Fe5Co [P-3m1] / N12 / electronic density of states near the Fermi level (within about 0.4 eV): 1.570 states/eV per atom
MgRuFeP<sub>2</sub> [I-4m2, #119] / r2SCAN / electronic density of states near the Fermi level (within about 0.4 eV): 0.505 states/eV per atom
AgIn [P6/mmm, #191], neutral indium on the silver site (In<sub>Ag</sub>), 36-atom cell / r2SCAN / electronic density of states near the Fermi level (within about 0.4 eV): 0.319 states/eV per atom
mitrofanovite Pt3Te4 [R-3m] / WC / electronic density of states near the Fermi level (within about 0.4 eV): 0.344 states/eV per atom
TiCu<sub>2</sub>Al [P4mm, #99] / LDA / electronic density of states near the Fermi level (within about 0.4 eV): 0.470 states/eV per atom
Pt<sub>2</sub>Pd<sub>9</sub>Ag [P4/mmm, #123], neutral silver on the palladium site (Ag<sub>Pd</sub>) (site 4 of 4), 24-atom cell / HSE06 / electronic density of states near the Fermi level (within about 0.4 eV): 0.973 states/eV per atom
rocksalt thorium(IV) carbide [Fm-3m, #225], boron replacing carbon (B<sub>C</sub>), 1 in 16 / r2SCAN / electronic density of states near the Fermi level (within about 0.4 eV): 0.457 states/eV per atom
CoNiCuSi [F-43m, #216], neutral silicon on the nickel site (Si<sub>Ni</sub>), 32-atom cell / HSE06 / electronic density of states near the Fermi level (within about 0.4 eV): 0.263 states/eV per atom / spin polarization around the Fermi energy: -8.13 % / M<sub>tot</sub> per cell: 12.73 μ_B / maximum local spin moment: 1.690 μ_B
Rh<sub>2</sub>Ga<sub>2</sub>Ge [P-3m1, #164], neutral rhodium on the germanium site (Rh<sub>Ge</sub>), 30-atom cell / PBEsol / electronic density of states near the Fermi level (within about 0.4 eV): 0.554 states/eV per atom
Ti<sub>5</sub>Nb<sub>3</sub>C<sub>2</sub>N<sub>6</sub> [Pm, #6], neutral niobium-site vacancy (V<sub>Nb</sub>) (next to 1 C and 5 N), 32-atom cell / TASK / electronic density of states near the Fermi level (within about 0.4 eV): 0.336 states/eV per atom
InSe (indium(II) selenide) [Pmmn, #59], lead replacing indium (Pb<sub>In</sub>) (6-fold site), 1 in 12 / PBEsol / electronic density of states near the Fermi level (within about 0.4 eV): 0.166 states/eV per atom
FeSi2 [P4/mmm], V substituting for Si, 1 in 16 / r2SCAN+SOC / electronic density of states near the Fermi level (within about 0.4 eV): 0.488 states/eV per atom